Computed values

Task: estimate the HSE06 result for C on O's site next to Ge on Al's site in α-Al2O3 [R-3c] (charge 0, spin 1/2, about C1 symmetry, nucleus: O with 3 Al at 1.87 to 1.99 Å and 1 Ge at 2.03 Å, 2.76 Å from the atom with the most spin).
Answer: Np↑ − Np↓ in the atom's PAW sphere 0.014 electrons

Q: What does HSE06 give for Li on Al's site next to Ti on Al's site in wurtzite AlN [P63mc] (charge +1, spin 1, about C1 symmetry, nucleus: Li with 4 N at 1.91 to 2.28 Å, part of the defect, 2.16 Å from the atom with the most spin) (remark: the ground state is unsure)?
A: The Np↑ − Np↓ in the atom's PAW sphere is 0.008 electrons.

Task: estimate the HSE06 result for Rh incorporated on the Zr sublattice in monoclinic ZrO2 [P21/c] (charge -2, spin 1/2, about C1 symmetry, nucleus: O with 3 Zr at 2.08 to 2.16 Å, 2.56 Å from the atom with the most spin) (remark: this charge is never the stable one).
Answer: Np↑ − Np↓ in the atom's PAW sphere 0.020 electrons

Q: What does HSE06 give for Sn on Hf's site next to interstitial N in monoclinic HfO2 [P21/c] (charge +2, spin 1/2, about C1 symmetry, nucleus: O with 1 N at 1.34 Å and 2 Hf at 2.19 to 2.26 Å, 1.34 Å from the atom with the most spin)?
A: The Np↑ − Np↓ in the atom's PAW sphere is 0.113 electrons.